reaction of SiBr4 with HCl to form SiBr3Cl and HBr in the gas phase by CCSD(T)//ωB97X-D3(BJ) (remark: the same calculation in ωB97M-V missed its lab check on activation energies; its basis overbinds saddles with such heavy atoms, so the barrier is probably too low) => activation enthalpy at 298 K (from separated reactants, singlet path) 172.4 kJ/mol
Li2RhAl (F-43m), r2SCAN structure by LAK + Boltzmann transport with a constant relaxation time (remark: the same calculation in r2SCAN missed its lab check on Hall coefficients for a constant mean free path; the mean Hall coefficient's sign depends on the scattering that is assumed) => ordinary weak-field Hall coefficient at 295 K (negative if electron-like) 0.028 ×10⁻¹⁰ m³/C
*Al(C2H5)2F → *Al(C2H5)2 + *F on the Al/Ir-terminated IrAl(110) facet by harmonic transition-state theory on RPBE//rev-vdW-DF2 => log10 of the forward rate constant in s⁻¹ (200 °C) 5.7, log10 of the forward rate constant in s⁻¹ (300 °C) 7.2, log10 of the forward rate constant in s⁻¹ (400 °C) 8.3, log10 of the backward rate constant in s⁻¹ (300 °C, per site at unit coverages) 13.1, log10 of the reaction probability per collision from the gas (300 °C) -4.3
neutral Li atom interacting with a neutral Ne atom in vacuum, lowest state found, referenced to the free atoms by scalar-relativistic r2SCAN (remark: not checked against measurements) => interaction energy (0.05 Å apart) 6307.6 eV, interaction energy (0.07 Å apart) 4059.3 eV, interaction energy (0.1 Å apart) 2457.3 eV, interaction energy (0.125 Å apart) 1745.7 eV, interaction energy (0.15 Å apart) 1290.5 eV, interaction energy (0.2 Å apart) 761.2 eV
beta-silicon nitride (P63/m, hexagonal), C interstitial (C_i), total magnetic moment 1 μB for q = -3 and 0 μB for q = -4, metastable configuration at q = -3 by DD-r2SCAN + one-dimensional multiphonon theory with HSE06 coupling (remark: one charge is never the lowest (negative U); the same atoms are lower as another defect; an unsure charge correction; the repulsion is overstated; such values missed their lab check badly, and real capture can be far faster) => direct multiphonon capture cross-section at 300 K (electron capture at charge -3) 1.8e-23 cm²
reaction in which H2O2 oxidizes the Si-Si bond of the silicon model cluster SiH(OH)2-SiH3 in water, +3 explicit H₂O, c(etchant) = 1 mol/L, stepwise oxidation, alternative to the most favorable path found by PBE0-D3(BJ)/SMD//B3LYP-D4 (remark: this method missed its lab check) => Gibbs energy barrier at 25 °C (largest rise from the reactants or any minimum reached first) 81.4 kJ/mol
monoclinic hafnium oxide (P21/c, monoclinic), substitutional Si on the Hf site (Si_Hf), neutral charge state, relaxed off-site Si, defect density 1e20 cm^-3, orientation-averaged by HSE06 (partly with r2SCAN force constants) + T-matrix and Boltzmann transport (remark: the same calculation in r2SCAN missed its lab check; the host's anharmonic force constants fit less well than usual) => reduction of the lattice thermal conductivity at 300 K 26 %, added thermal resistivity at 300 K 27 m K/kW
free-standing ZrO2 slab (parent phase: monoclinic P21/c, orientation: (010), cation layers: 6), NH substituted for O on both faces, 1 per face per 27 Å² cell by r2SCAN+rVV10 (remark: the same calculation in HSE06 missed its lab check; sensitive to the arrangement of H; the k-mesh can miss a band edge) => ionisation energy (from the bulk band edge, mean of both faces) 7.00 eV
the reaction MoHCl4* + H* → MoCl4* + H2* on Mo(110) by rev-vdW-DF2 (remark: this method puts whole depositions too far uphill) => reaction energy (each species adsorbed separately) -0.10 eV
polar orthorhombic Hf0.5Zr0.5O2 (space group Pca2₁), biaxially strained (-2%) (111) film, single Hf16Zr16O64 SQS, coherent polarization reversal through the tetragonal structure by r2SCAN+rVV10 (remark: not checked against measurements) => switching barrier 54.4 meV per formula unit, spontaneous polarization (half the charge switched along c) 58.0 μC/cm², spontaneous polarization (normal to the film) 34.6 μC/cm²
gas-phase reaction Mo(NtBu)2(OtBu)2 → Mo(NtBu)2(OtBu) + OtBu by a collision-limit estimate on ωB97M-V//PBE0-D3(BJ) (remark: not checked against measurements) => log10 of an upper bound on the high-pressure rate constant in s⁻¹ (200 °C) -20.7, log10 of an upper bound on the high-pressure rate constant in s⁻¹ (300 °C) -13.2, log10 of an upper bound on the high-pressure rate constant in s⁻¹ (400 °C) -8.0
one adsorbed Mo atom on an Re(0001) substrate by r2SCAN+rVV10 (remark: this method missed its lab check on metal adatoms) => adsorption energy from the free atom (negative if bound) -4.732 eV
vanadium disilicide (VSi2) (P6222, hexagonal), substitutional Ni on the vanadium site (Ni_V) by PBEsol + defect scattering theory (remark: not checked against measurements; only the initial slope, as a whole at.% may add far less) => residual resistivity in the dilute limit (averaged over directions) 68.5 μΩ cm per at.%
InP (F-43m), Ge on P's site at the coherent twin boundary on (111), a rotation twin, charge -1, relative to its site in the bulk on the polar fault's lower-energy side by PBEsol on rescaled r2SCAN geometries (VASP) (remark: not checked against measurements; uncertain by about 0.005 eV from the potential step across the fault) => site energy (1.3 Å from the fault's middle towards the cation face, in hexagonal stacking) 0.021 eV, site energy (2.1 Å from the fault's middle towards the anion face, in cubic stacking) 0.009 eV
AlBr2* → AlBr* + Br* on W(110) by harmonic transition-state theory on r2SCAN+rVV10//rev-vdW-DF2 (remark: the same calculation in rev-vdW-DF2 missed its lab check on barriers; the barrier may be far too high, as the path may not begin at the reactant's lowest pose; the path may not begin at the reactant's pose; the saddle is mainly another motion than the bond's breaking) => log10 of the backward rate constant in s⁻¹ (300 °C, per site at unit coverages) 4.5
reactant-side complex (gas-phase ligand exchange, Zn(C2H5)2 + Al(CH3)3 → Zn(C2H5)(CH3) + Al(C2H5)(CH3)2), in the singlet electronic state by ωB97X-D3(BJ) => Zn-C distance (bond that the reaction breaks) 2.06 Å, Zn-C Mayer bond order (bond that the reaction breaks) 0.73, Al-C distance (bond that the reaction breaks) 2.01 Å, Al-C Mayer bond order (bond that the reaction breaks) 0.92, Zn-C distance (bond that the reaction forms) 2.61 Å, Zn-C Mayer bond order (bond that the reaction forms) 0.16
O dangling bond (backed by one Si) with added H near the interface of SiO2 on Si(001) (model 2), within non-crystalline SiO2, 3.8 Å from interface no. 2 by HSE06 (remark: one site in one model; a lower structure may be missing; this method missed its lab check) => binding energy (positive if bound) relative to a free H atom (charge 0 before and after) 5.42 eV
the aqueous reaction H2O2 + SiH(OH)2(GeH3) → H2O + SiH(OH)2(OGeH3), undissociated molecules at 1 mol/L in pure water, no explicit solvent by r2SCAN-D4/SMD//B3LYP-D4 (remark: checked against only a few measurements) => Gibbs energy of reaction at 25 °C -466.1 kJ/mol
a-SiO2 slab with 4.1 surface OH per nm², Mo(CO)6 adsorbed on a full inhibitor layer of butyl(dimethylamino)dimethylsilane (bound by SiMe2(nBu)(NMe2) + H* → SiC6H15* + C2H7N; 2.1 per nm²), cell footprint 1.45 nm² by HSE06-D3(BJ)//r2SCAN+rVV10 (remark: not checked against measurements; one patch of a glass that a learned potential made; the slab has a lower form) => molecular adsorption energy (negative if bound) -0.52 eV
gaseous GeN, name: germanium mononitride by B2GP-PLYP-D3(BJ)//ωB97X-D3(BJ) (remark: not checked against measurements; spin-contaminated) => vertical ionization energy 9.58 eV, adiabatic ionization energy 9.21 eV, vertical electron affinity 3.18 eV, adiabatic electron affinity 3.16 eV
gas-phase dissociation MgCp(SMe) → Mg(SMe) + Cp by r2SCAN-D4//ωB97X-D3(BJ) (remark: not checked against measurements) => bond dissociation energy at 0 K 3.41 eV
reaction Mo((CH3)3CN)2(CH3NCH2)(N(CH3)2)* → Mo((CH3)3CN)2(N(CH3)2)* + CH3NCH2* on Si-terminated tetragonal MoSi2(112) by optB88-vdW//rev-vdW-DF2 (remark: the same calculation in rev-vdW-DF2 missed its lab check) => activation barrier from the adsorbed reactant 0.32 eV
amorphous In-Ga oxide (In:Ga = 3:1), O atom (bonded to 1 In and 2 Ga; 2.88 Å from the defect) at an O vacancy holding two H (charge +2; as one H on metal and a hydroxyl; the missing O was bonded to 2 In and 2 Ga; nearest metals Ga at 2.0 Å, In at 2.2 Å, Ga at 2.2 Å, In at 2.7 Å and Ga at 3.4 Å) by LAK on r2SCAN geometries (remark: such values missed their lab check; a learned potential made the glass) => quadrupole coupling C_Q of ¹⁷O 4.54 MHz
aqueous complexation reaction [Pd(NH3)(H2O)3]2+ + NH3 = [Pd(NH3)2(H2O)2]2+ + H2O by LC-ωPBE-D3(BJ)/SMD//B3LYP-D4 with no outer waters (remark: the same calculation in ωB97M-V/SMD missed its lab check; the method's mean absolute error on like measurements is 8.8 log units) => log10 of the binding constant at 25 °C 14.2